First-principles data

Q: What does VASP (PBEsol with hybrid band edges) give for 4H-SiC, doped with 10^19.5 cm⁻³ Al and 10^19 cm⁻³ N, grown at 2200 °C with anion share 1?
A: The log10 hole carrier concentration (cm-3) is 15.16, the acceptor ionization energy EA is 0.354 eV, the log₁₀ of the charge carried by compensating defects in e per cm³ is 18.91 and the thermodynamic supersaturation is -0.695 eV.

Task: estimate the HSE06 defect energies with mass action result for WS2, doped with 10^20.6 cm⁻³ Nb, grown at 1100 °C with anion share 0.75.
Answer: log10 hole carrier concentration (cm-3) 20.60 and thermodynamic supersaturation -0.0189 eV

Task: estimate the VASP (PBEsol with hybrid band edges) result for MgTe with 45% ZnTe, doped with 10^15.4 cm⁻³ Li, grown at 600 °C with anion share 1.
Answer: log10 hole carrier concentration (cm-3) 15.30, log₁₀ of the charge carried by compensating defects in e per cm³ 14.32 and thermodynamic supersaturation -0.806 eV

Task: estimate the VASP (PBEsol) result for SnSe with Tl impurities at 10^19.3 cm⁻³, grown at 300 °C under conditions corresponding to 1 on a scale from anion-poor (0) to anion-rich (1).
Answer: log10 hole carrier concentration (cm-3) 19.61, acceptor ionization energy EA 0.00121 eV and thermodynamic supersaturation -0.419 eV

Q: What does our DFT code (r2SCAN) give for GaAs, doped with 10^20.45 cm⁻³ Zn, grown at 900 °C with anion share 0.65?
A: The log10 hole carrier concentration (cm-3) is 20.45, the log₁₀(solubility/cm⁻³) is 20.73 and the thermodynamic supersaturation is -0.193 eV.

Task: estimate the DFT code (r2SCAN) result for ZnTe, doped with 10^20.1 cm⁻³ As, grown at 1000 °C with anion share 0.1.
Answer: log10 hole carrier concentration (cm-3) 20.10, acceptor ionization energy EA 0.0447 eV, log₁₀ of the charge carried by compensating defects in e per cm³ 16.51 and thermodynamic supersaturation -0.226 eV

Q: What does our DFT code (r2SCAN) give for GaSe with Cd impurities at 10^16.5 cm⁻³, grown at 900 °C under conditions corresponding to 0.7 on a scale from anion-poor (0) to anion-rich (1)?
A: The log10 hole carrier concentration (cm-3) is 16.35, the log₁₀(solubility/cm⁻³) is 18.47 and the thermodynamic supersaturation is -0.604 eV.

Task: estimate the VASP (PBEsol with hybrid band edges) result for SnS, doped with 10^18.4 cm⁻³ Na, grown at 300 °C with anion share 1.
Answer: log10 hole carrier concentration (cm-3) 18.52 and thermodynamic supersaturation -0.304 eV

Task: estimate the VASP (PBEsol with hybrid band edges) result for BAs, doped with 10^18.75 cm⁻³ Be, grown at 900 °C with anion share 0.5.
Answer: log10 hole carrier concentration (cm-3) 18.75, log₁₀(solubility/cm⁻³) 19.22 and thermodynamic supersaturation -0.222 eV

Q: What does VASP (PBEsol) give for Ge_(1−x)Si_x (x = 40%) doped with 10^20.3 cm⁻³ Ga and grown at 750 °C?
A: The log10 hole carrier concentration (cm-3) is 20.30, the acceptor ionization energy EA is 0.0192 eV, the log₁₀ of the charge carried by compensating defects in e per cm³ is 12.08 and the thermodynamic supersaturation is -0.188 eV.

Task: estimate the VASP (PBEsol with hybrid band edges) result for a crystal of germanium grown at 900 °C with gallium impurities at a density of 10^19.95 cm⁻³.
Answer: log10 hole carrier concentration (cm-3) 19.95, acceptor ionization energy EA 0.00817 eV, log₁₀ of the charge carried by compensating defects in e per cm³ 13.03 and thermodynamic supersaturation -0.491 eV

Task: estimate the VASP (PBEsol with hybrid band edges) result for lithium-doped CuGaSe₂ with a dopant concentration of 10^19 cm⁻³, grown at 350 °C with anion and copper shares of 1 and 1 respectively.
Answer: log10 hole carrier concentration (cm-3) 16.41, log₁₀ of the charge carried by compensating defects in e per cm³ 18.75 and thermodynamic supersaturation -0.329 eV

Q: What does VASP (PBEsol with hybrid band edges) give for 10^20 cm⁻³ B-doped Si after growth at 1200 °C in 10^−2 bar of hydrogen followed by an anneal at 375 °C?
A: The log10 hole carrier concentration (cm-3) is 20.00, the acceptor ionization energy EA is 0.0274 eV, the log₁₀(solubility/cm⁻³) is 19.95 and the thermodynamic supersaturation is 0.0277 eV.

Q: What does HSE (33% exact exchange) defect energies in mass action give for CdTe with As impurities at 10^17.4 cm⁻³, grown at 420 °C under conditions corresponding to 0.2 on a scale from anion-poor (0) to anion-rich (1)?
A: The log10 hole carrier concentration (cm-3) is 17.13, the log₁₀(solubility/cm⁻³) is 17.23 and the thermodynamic supersaturation is 0.0419 eV.

Q: What does our DFT code (r2SCAN) give for 4H-SiC, doped with 10^18.9 cm⁻³ Al, grown at 2200 °C with anion share 0.5 and 10^−1 bar of hydrogen, annealed at 1200 °C (remark: hydrogen from H2 or its compound with the anion, whichever gives it the lower chemical potential)?
A: The log10 hole carrier concentration (cm-3) is 18.16, the log₁₀(solubility/cm⁻³) is 20.58 and the thermodynamic supersaturation is -1.44 eV.

Task: estimate the VASP (PBEsol with hybrid band edges) result for GaAs grown in a hydrogen ambient (10^−1 bar, 575 °C, anion share 0.5) with Be at a doping level of 10^17.2 cm⁻³ and given a post-growth anneal at 450 °C.
Answer: log10 hole carrier concentration (cm-3) 17.17, log₁₀ of the charge carried by compensating defects in e per cm³ 12.04 and thermodynamic supersaturation -0.778 eV